1. slab model of the orthorhombic Pca21 HfO2 (101) surface (free-standing, 8 cation layers), polar along c, each face carrying 1 NH in place of 1 O per 36 Å²: r²SCAN+rVV10 (remark: not checked against measurements; it may have no barrier to the lower form; only metastable) mean bond length in cation layer 7 (counted from the polarization's positive face) 2.128 Å, mean bond length in cation layer 8 (counted from the polarization's positive face) 2.072 Å
2. a free-standing (011) film of 8 cation layers cut from polar orthorhombic (Pca21) Hf0.5Zr0.5O2, polar axis c, Hf and Zr in alternate planes, with 1 × (Cl⁻ added on the positive face and H⁺ added on the negative face) per 37 Å² cell: r²SCAN+rVV10 (remark: not checked against measurements) mean bond length in cation layer 7 (counted from the polarization's positive face) 2.146 Å, mean bond length in cation layer 8 (counted from the polarization's positive face) 2.087 Å
3. t-ZrO2 (112) slab in vacuum (P42/nmc, 8 cation layers), orientation given for a 3.6 × 3.6 × 5.2 Å bulk cell, 1 × 2 nitrogen atoms replacing 1 × 3 oxygen atoms per 37 Å² cell on each face: r²SCAN+rVV10 (remark: not checked against measurements; it may have no barrier to the lower form; only metastable) mean bond length in cation layer 7 (counted from the face with the higher vacuum level) 2.151 Å, mean bond length in cation layer 8 (counted from the face with the higher vacuum level) 2.058 Å